First-principles data

HSE06 run on orthorhombic CaCu2O3 (space group Pmmn), Bi on the Ca site (BiCa), 1 out of 8 (remark: doubtful: the cells may differ in a second way, such as a distortion that only some of them made, so their differences needn't come from the stated change) finished: substitution energy = 3.5 eV
HSE06 run on monoclinic Pd6ZnIn5 (010) (space group C2/m), t_film = 6.8 Å (remark: doubtful: the k-mesh, or the interpolation on it, may be too coarse) finished: work function = 4.4 eV